DFT results

| crystal | case | theory | remark | shortest F-Ir bond length between adsorbate and surface [Å] | shortest Mo-O bond length between adsorbate and surface [Å] | largest change in d(Mo–F) from the free to the adsorbed molecule [Å] |
|---|---|---|---|---|---|---|
| MoF6 on Ir(111) bearing a (2×2) quarter layer of O at fcc sites | 0.98 intact molecules per nm² | r²SCAN+rVV10 | partly dissociated, with a bond stretched by over 18%; a bond of the surface opens | 2.01 | 1.77 | 0.424 |